Computed values

With PET-MAD, Reuss's bound at 300 K, on a structure that the potential relaxed and DFT didn't, we obtain for Ni2Pa (#227) a MLIP-predicted bulk modulus (Reuss average) at room temperature of 163.9 GPa. With PET-OMAD, Reuss's bound at 300 K (on a structure that the potential relaxed and DFT didn't), we obtain for AgHgSr (#44) a MLIP-predicted bulk modulus (Reuss average) at room temperature of 35 GPa. With a learned potential, Reuss's bound at 300 K, on a structure that the potential relaxed and DFT didn't, we obtain for CrLi2O3 (#70) a MLIP-predicted bulk modulus (Reuss average) at room temperature of 116.7 GPa. Calculations on 2H-LiNbS2 with PET-OMAD, Reuss's bound at 300 K (on a structure that the potential relaxed and DFT didn't) yield a MLIP-predicted bulk modulus (Reuss average) at room temperature of 74 GPa. Calculations on BIr3Zr5 (#193) with a learned potential, Reuss's bound at 300 K, on a structure that the potential relaxed and DFT didn't yield a MLIP-predicted bulk modulus (Reuss average) at room temperature of 172.2 GPa. Calculations on La2Pd3Ge4 (Cmcm) with a learned potential, Reuss's bound at 300 K, on a structure that the potential relaxed and DFT didn't yield a MLIP-predicted bulk modulus (Reuss average) at room temperature of 103.3 GPa. Calculations on Ag4Cu2MgPr2 (#12) with a learned potential, Reuss's bound at 300 K, on a structure that the potential relaxed and DFT didn't yield a MLIP-predicted bulk modulus (Reuss average) at room temperature of 73.7 GPa. With PET-OMAD, Reuss's bound at 300 K (on a structure that the potential relaxed and DFT didn't), we obtain for TcSb (P63/mmc) a MLIP-predicted bulk modulus (Reuss average) at room temperature of 151 GPa. Calculations on orthorhombic GeNi with PET-OMAD, Reuss's bound at 300 K (on a structure that the potential relaxed and DFT didn't) yield a MLIP-predicted bulk modulus (Reuss average) at room temperature of 162 GPa. With PET-OMAD, Reuss's bound at 300 K (on a structure that the potential relaxed and DFT didn't), we obtain for Li2Ti2CO2 (R-3m) a MLIP-predicted bulk modulus (Reuss average) at room temperature of 110 GPa. Calculations on Ge2RhZr6 (#189) with a learned potential, Reuss's bound at 300 K, on a structure that the potential relaxed and DFT didn't yield a MLIP-predicted bulk modulus (Reuss average) at room temperature of 125 GPa. With a learned potential, Reuss's bound at 300 K, on a structure that the potential relaxed and DFT didn't, we obtain for Ag2Al (#62) a MLIP-predicted bulk modulus (Reuss average) at room temperature of 99.9 GPa. With a learned potential, Reuss's bound at 300 K, on a structure that the potential relaxed and DFT didn't, we obtain for Zr5Os3N (P63/mcm) a MLIP-predicted bulk modulus (Reuss average) at room temperature of 190.2 GPa. Calculations on YRhB4 (Cmmm) with a learned potential, Reuss's bound at 300 K, on a structure that the potential relaxed and DFT didn't yield a MLIP-predicted bulk modulus (Reuss average) at room temperature of 211.3 GPa. Calculations on Al2Li2Ni5Zn (#160) with PET-OMat, Reuss's bound at 300 K (on a structure that the potential relaxed and DFT didn't) yield a MLIP-predicted bulk modulus (Reuss average) at room temperature of 118 GPa. With PET-MAD, Reuss's bound at 300 K (on a structure that the potential relaxed and DFT didn't), we obtain for AlCa2LaO5 (#99) a MLIP-predicted bulk modulus (Reuss average) at room temperature of 133 GPa. With a learned potential, Reuss's bound at 300 K, on a structure that the potential relaxed and DFT didn't, we obtain for Li4MnZr2Br12 (P-31m) a MLIP-predicted bulk modulus (Reuss average) at room temperature of 23.1 GPa. With PET-OMAD, Reuss's bound at 300 K (on a structure that the potential relaxed and DFT didn't), we obtain for TcSiP (Cm) a MLIP-predicted bulk modulus (Reuss average) at room temperature of 177 GPa. With PET-OMat, Reuss's bound at 300 K, on a structure that the potential relaxed and DFT didn't, we obtain for antiperovskite InLa3O a MLIP-predicted bulk modulus (Reuss average) at room temperature of 62.5 GPa. With a learned potential, Reuss's bound at 300 K, on a structure that the potential relaxed and DFT didn't, we obtain for Cu4HgP2 (#136) a MLIP-predicted bulk modulus (Reuss average) at room temperature of 102.8 GPa. With a learned potential, Reuss's bound at 300 K, on a structure that the potential relaxed and DFT didn't, we obtain for MgN3Ni3Sr2 (#38) a MLIP-predicted bulk modulus (Reuss average) at room temperature of 82.8 GPa. With a learned potential, Reuss's bound at 300 K, on a structure that the potential relaxed and DFT didn't, we obtain for NaPdTlIn3 (Pmma) a MLIP-predicted bulk modulus (Reuss average) at room temperature of 45.9 GPa. Calculations on MgRuSi (#129) with a learned potential, Reuss's bound at 300 K, on a structure that the potential relaxed and DFT didn't yield a MLIP-predicted bulk modulus (Reuss average) at room temperature of 109.4 GPa. Calculations on HoIn6Na (#123) with a learned potential, Reuss's bound at 300 K, on a structure that the potential relaxed and DFT didn't yield a MLIP-predicted bulk modulus (Reuss average) at room temperature of 41.7 GPa.